Sr2YScPt4Zn2 (No. 21)
functional: DFT-PBEsol
minimum optical phonon frequency ω_min at the Γ point (imaginary modes negative): 44.34 cm⁻¹